[r2SCAN] yuanjiangite (AuSn), isolated Ta solute atom (remark: it replaces Au; with a chemical potential of -0.21 eV for the replaced atom): solution enthalpy referenced to the pure solute element = 1.17 eV
[r2SCAN+rVV10] Sr3AlAs3 (Cmce), neutral As vacancy, site 8f at 0 0.21 0.4, As-rich: ΔEf without atomic relaxation = 3.89 eV
[r2SCAN] orthorhombic TiMoN2(001) (Pmmn, orthorhombic), top layer Mo, then 2 N: out-of-plane displacement of outer molybdenum atoms (positive away from the slab centre) = -0.16 Å
[r2SCAN with HSE06 band edges] MgZnS2 (P-4m2), F on S's site, in the growth that favours it most: defect formation energy at mid-gap = 0.86 eV
[r2SCAN with HSE06 band edges] cubic Zn8Se7S (F-43m, cubic), vacant selenium site, Wyckoff site 4a, x = 0, y = 0, z = 0 (remark: further charges may be stable): (2+/0) transition level above the valence band = 1.39 eV, (2+/0) transition level below the conduction band = 1.08 eV
[HSE06] rhombohedral Li2MoBr6 (R-3, rhombohedral): calculated Eg (monolayer) = 1.19 eV
[HSE06] orthorhombic perovskite strontium hafnate (Pnma, orthorhombic), vacant strontium site: (2+/1+) double donor level above the valence band = 0.75 eV, (2+/1+) double donor level below the conduction band = 5.10 eV
[r2SCAN+rVV10] rhombohedral GdHBrF (R-3m, rhombohedral): overall nucleus-to-nucleus thickness of the 2D sheet = 7.42 Å, monolayer strain on release from the crystal = 0.0 %, repeat distance per layer in the bulk = 10.59 Å, shortest interlayer contact = 3.87 Å
[r2SCAN] 4H-silicon carbide, complex formed by the fluorine interstitial and phosphorus at the carbon position: pair binding energy for P(C)^{•} + F(i)′ → (P(C)-F(i))^{×} (positive means attraction) = 0.69 eV
[r2SCAN with HSE06 band edges] pseudowollastonite-type barium germanate, potassium at the barium position, 4c position, (x, y, z) = (0.25, 0.25, 0), growth chemical potentials minimizing the defect's E_form (remark: further charges may be stable): defect formation energy ΔHD,q (q = 0, EF = EV) = 1.76 eV, defect formation energy ΔHD,q (q = -1, EF = EV) = 3.29 eV
[r2SCAN] orthorhombic LiZn(CO3)(OH) (Pmn21, orthorhombic), (010) surface plane, top layer O, then Zn: calculated Eg(surface) = 3.70 eV
[r2SCAN+rVV10] monoclinic YIn4Br7 (C2/m, monoclinic): energy above the convex hull = 52 meV/atom, E_coh per atom = 3.27 eV per atom, density = 4.59 g/cm3
[r2SCAN with HSE06 band edges] calcite-type ScBO3 (R-3c), O vacancy: unpaired electron count at charge +2 = 0.00, unpaired electron count at charge +1 = 1, unpaired electron count at charge 0 = 0.00, unpaired electron count at charge -1 = 1, unpaired electron count at charge -2 = 0.00
[r2SCAN] tetragonal Gd2Mo3O12 (gadolinium molybdate) (P-421m, tetragonal), (101) surface plane, top layer O, then O and O, from the bulk band edges: VBM depth below vacuum = 7.67 eV
[r2SCAN] MnxCo1−xB (x = 0.25) (Pnma, orthorhombic), configurationally random alloy: average Mn–B bond length = 2.15 Å, average Co–B bond length = 2.12 Å
[r2SCAN] orthorhombic Ca3Pt4Si4(011) (Immm, orthorhombic), top layer half a layer of Ca, then Ca and Pt: out-of-plane displacement of outer calcium atoms (positive away from the slab centre) = -0.13 Å
[r2SCAN] triclinic Y4Hf3O12(001) (P-1, triclinic), top layer 2 O, then Hf, from the bulk band edges: EA = 2.02 eV
[HSE06] YxSc1−xVO4 (x = 0.9) (I41/a, tetragonal), configurationally random alloy: calculated energy gap including spin-orbit interaction = 4.30 eV
[r2SCAN] tetragonal CuAgGa4(101) (P4/mmm, tetragonal), top layer Ga, then Ga and CuAg: work function Φ = 4.42 eV
[HSE06] high-pressure clinoenstatite (magnesium metasilicate) (C2/c, monoclinic), vacant oxygen site, Wyckoff position 8f (0.12, 0.27, 0.13) (remark: further charges may be stable): (2+/0) transition level above the valence band = 2.98 eV, (2+/0) transition level below the conduction band = 3.65 eV
[r2SCAN+rVV10] monoclinic Sn3Se4(20-1) (C2/m, monoclinic), top layer Se, then Sn: γ_surf = 0.24 J m⁻²
[HSE06] monoclinic HfTiSe4 (C2/m, monoclinic): calculated Eg (monolayer) = 0.60 eV
[r2SCAN] cubic Ca3AlO(111) (Pm-3m, cubic), top layer half a layer of O, then Ca3Al: work function Φ = 3.60 eV
[r2SCAN with HSE06 band edges] zircon lutetium orthovanadate, molybdenum at the vanadium position (remark: further charges may be stable): unpaired electron count at charge +1 = 0.00, unpaired electron count at charge 0 = 1
[r2SCAN+U] rhombohedral Ca4NiO6(10-11) (R-3c, rhombohedral), top layer half a layer of Ni, then O, from the bulk band edges: VBM depth below vacuum = 5.95 eV
[r2SCAN] orthorhombic Na4Ag2BiP (Amm2, orthorhombic): energy above the convex hull = 18 meV/atom, E_coh per atom = 2.34 eV per atom, density = 4.65 g/cm3, E_form (SOC) = -0.373 eV per atom
[r2SCAN+rVV10] tetragonal Ba6Bi3O2(001) (I4/mmm, tetragonal), top layer Ba, then Bi: work function Φ = 3.30 eV
[r2SCAN] PtAlSi (F-43m), (100) surface, ending in half a plane of Pt over AlSi: isotropic part of the surface stress tensor (positive for tension) = 1.0 N/m
[r2SCAN] SrCu2Sb2 (P4/nmm), (001) surface, ending in Cu over 2 Sb: work function Φ = 3.87 eV
[r2SCAN+rVV10] rhombohedral Bi6GeSe10(0001) (R-3m, rhombohedral), top layer Se, then Bi, Se, Bi, Se, Se, Bi, Se and Ge, from the bulk band edges: VBM depth below vacuum = 5.67 eV
[r2SCAN on a learned potential's paths] scheelite-type strontium molybdate, Vac(Sr) migration, ion charge: 2, path: the easiest: barrier height for migration = 1.86 eV
[PBE0] hexagonal lanthanum oxide, complex formed by the hydrogen interstitial and hafnium at the lanthanum position (remark: a level of Hf_La–H_i(-1) may be missing; a level of Hf_La–H_i(-2) may be missing): (1-/2-) double acceptor level above the valence band = 5.55 eV